r²SCAN+U run on Ni9O10(1-11) surface in P-1, outermost layer O, subsurface Ni, O, Ni, O and Ni finished: outward shift δz of outer O atoms with respect to mid-slab = -0.13 Å
DFT-r2SCAN run on HfTi4N4(101) surface in I4/m, outermost layer Ti, subsurface N and Ti finished: outward shift δz of outer Ti atoms with respect to mid-slab = -0.21 Å
DFT-HSE06 run on GeSe2 in Fdd2, As_Ge, 16b (0.12, 0.14, -0.02) finished: donor level (+/0) above Ev = 1.40 eV, donor level (+/0) below Ec = 1.08 eV, acceptor level (0/-) above Ev = 1.52 eV, acceptor level (0/-) below Ec = 0.96 eV
r²SCAN+rVV10 run on Y6CN2 in C2/m finished: layer thickness between outermost atomic planes = 2.77 Å, basal spacing of the crystal = 5.96 Å, d_min (interlayer, atom to atom) = 3.84 Å
r²SCAN+rVV10 run on Mo(Se0.8635Te0.1365)2 in R3m, disordered solid solution finished: E_form = -0.7 eV/atom
r²SCAN+rVV10 run on Cd2Sn2Sb3P(110) surface in C2, outermost layer Sb, subsurface Cd finished: E_vac − EF = 4.1 eV
DFT-r2SCAN run on Ti1.5Mn1.5AlC in Pm-3m, disordered solid solution finished: E_form = -0.4 eV/atom
r²SCAN+rVV10 with HSE06 band edges run on CdGaSbSe in R3m, Sb vacancy (remark: further charges may be stable) finished: 300 K emission peak width (FWHM) for capture of a VBM hole by the -3 charge state = 0.21 eV